DFT results

When Sc2Pd3Al (P-3m1) is calculated with r²SCAN, the bandwidth of hyperbolic dispersion is 0.00 eV and the absorptive part ε2 of the interband dielectric function averaged from 800 to 2500 nm is 33.
We ran r²SCAN on La12ZrIn3 (P4/mmm) and found that its shortest La–In distance is 3.57 Å, its La–La nearest-neighbor distance is 3.57 Å and its shortest La–Zr distance is 3.57 Å.
When Ca2Ta2O7 (C2/m) is calculated with r2SCAN+SOC, the r2SCAN Eg w/ SOC is 5.09 eV.
We ran r²SCAN on Cu6Zn2Al (C2/m) and found that its interband contribution to ε2 at 3 eV is 11 and its interband contribution to ε2 at 5 eV is 6.5.
When Ca5LaPd6 (Cmmm) is calculated with r²SCAN, the electronic density of states at the Fermi level N(EF) is 0.27 per eV per atom.
When FeF3·9H2O (R3) is calculated with r2SCAN+U+rVV10, the magnetization M is 0.16 μB per atom.
When the 121Sb Mössbauer spectrum of Pd6Ag5Sb (Immm) is calculated with r²SCAN, the Sb Mössbauer shift δ (w.r.t. InSb) is 1.57 mm/s, the signed quadrupole coupling constant (QCC) of Sb is 2.81 mm/s, the EFG Vzz (Sb) is -6.42 ×10²¹ V/m² and the quadrupole asymmetry parameter for antimony is 0.60.
When Ca3PdSn3 (C2/m) is calculated with r²SCAN, the incompressibility is 52 GPa.
We ran r²SCAN on SrB2S4 (P21/c) and found that its pressure derivative of the band gap is -31.0 meV/GPa, its calculated band-gap deformation potential dE_g/d ln V is 1.51 eV, its calculated rate of change of the minimum vertical gap with the natural logarithm of volume is 1.51 eV and its bulk modulus under hydrostatic loading is 48.5 GPa.
When SrBiSbO6 (P-31c) is calculated with r²SCAN, the mean net atomic charge of Sr from Bader analysis is 1.72 e, the mean net atomic charge of Bi from Bader analysis is 2.61 e, the mean net atomic charge of Sb from Bader analysis is 3.03 e and the mean net atomic charge of O from Bader analysis is -1.22 e.
We ran r²SCAN on Rb2NpO2F4 (C2/m) and found that its local magnetic moment on Np is 0.80 μ_B and its local magnetic moment on O is -0.03 μ_B.
When Ca3Pt3Cu (Cmcm) is calculated with r²SCAN, the shortest Pt–Cu distance is 2.54 Å, the Pt–Pt nearest-neighbor distance is 2.66 Å and the shortest Ca–Pt distance is 2.93 Å.
When Hf3O (P6322) is calculated with r²SCAN, the ΔHf is -1.45 eV atom⁻¹.
We ran r²SCAN on Ca2Ni4GaSi3 (P-4m2) and found that its Si 3p orbital occupancy per atom is 3.3 and its Si 3p-band center vs. EF (occupied states) is -3.32 eV.
When La2Co5Zn12 (R-3m) is calculated with r²SCAN, the Zn–Zn nearest-neighbor distance is 2.50 Å, the shortest Co–Zn distance is 2.51 Å, the Co–Co nearest-neighbor distance is 2.58 Å and the shortest La–Co distance is 3.00 Å.
We ran r2SCAN+U on Sr2Co(CO3)F5 (P21/c) and found that its average Bader volume per Sr atom is 16.4 Å³, its average Bader volume per Co atom is 6.9 Å³, its average Bader volume per C atom is 3.2 Å³, its average Bader volume per O atom is 14.7 Å³ and its average Bader volume per F atom is 13.4 Å³.
When ScCu5Au6 (Cmmm) is calculated with r²SCAN, the CIELAB lightness is 80, the a* is 3, the b* is 0.00 and the CIELAB chroma C* is 3.
When Sr2Au7Sb (P-4m2) is calculated with HSE, the calculated band gap with SOC is 0.00 eV.
When Ag3Zn7Al (P3m1) is calculated with r²SCAN, the cell volume per atom is 16.0 Å^3/atom.
We ran r2SCAN+rVV10 on C15H16N2O5S (P-1) and found that its calculated energy band gap is 3.46 eV.
We ran r²SCAN on Ni2RhCu3 (P21/m) and found that its local magnetic moment on Rh is 0.64 μ_B.
We ran r2SCAN+rVV10 on Cs3Rb2KH6 (C2/m) and found that its ΔHf is -0.28 eV atom⁻¹.
We ran r2SCAN+U on SmMn(SeO3)2Cl (P-1) and found that its density-of-states mass of conduction electrons is 4.8 m0, its effective density of states in the conduction band at 300 K is 2.6e+20 per cm³, its energy distance to the next-lowest conduction band with the same spin orientation is 0.20 eV, its ΔE from CBM to opposite-spin CBM is 0.01 eV, its hole effective mass is 11 m0 and its mh* (DOS) is 6.6 m0.
When PdRhTe4 (P2/m) is calculated with r2SCAN+rVV10, the shortest Rh–Te distance is 2.64 Å and the shortest Pd–Te distance is 2.68 Å.
When zinc hexafluorotitanate (R-3) is calculated with HSE, the calculated energy band gap is 6.55 eV.
We ran r²SCAN on Sr3MgGe2 (Ibam) and found that its electron band mass is 0.38 m0.
We ran r²SCAN on YZn11Ga (C2/m) and found that its mean net atomic charge of Y from Bader analysis is 1.60 e, its mean net atomic charge of Zn from Bader analysis is -0.12 e and its mean net atomic charge of Ga from Bader analysis is -0.27 e.
When TaNb2B6 (P6/mmm) is calculated with r²SCAN, the interband contribution to ε2 at 3 eV is 6.7 and the interband contribution to ε2 at 5 eV is 10.
We ran r2SCAN+U on MnVO4 (Pc) and found that its electron band mass is 1.70 m0.
When Ti2NiPdCu2In2 (P-4m2) is calculated with r²SCAN, the real dielectric function ε1(633 nm) is 5.4 and the imaginary part of the relative permittivity at 633 nm is 13.
We ran r2SCAN+U on Li5CrBr2Cl6 (Cmmm) and found that its average Bader volume per Li atom is 3.7 Å³, its average Bader volume per Cr atom is 9.5 Å³, its average Bader volume per Br atom is 32.9 Å³ and its average Bader volume per Cl atom is 30.9 Å³.
When Sr3GaGe3 (C2/m) is calculated with r²SCAN, the maximum ρλ over the transport axes is 132 ×10⁻¹⁶ Ω m².